{"formula": "SiO2(101) (α-cristobalite, 4.9 single silanols/nm²)", "case": "band of the Si-O stretch of OH bonded to Si (mixed with the motion of the slab's own bonds; the lower in wavenumber of 2 such; 2 modes per cell) at the reacting site after the step O-H* + Si(nPr)(OMe)3 → O-Si(nPr)(OMe)2* + MeOH, cell covering 1.6 square nanometres", "xc": "r2SCAN+rVV10", "remark": "not checked against measurements; the product may have lower forms", "IR intensity per cell from the dynamic dipole normal to the surface [km/mol]": 74}
{"formula": "Si(111), with one OH on each top Si atom", "case": "band of the bend of OH bonded to Si (5 modes per cell) at the reacting site before the step O-H* + SiMe3(NMe2) → O-SiMe3* + HNMe2, 1.2 nm² cell", "xc": "PBEsol", "remark": "not checked against measurements; an idealized termination; rough, from few k-points", "IR band intensity per simulation cell (sum over both field directions parallel to the surface) [km/mol]": 420}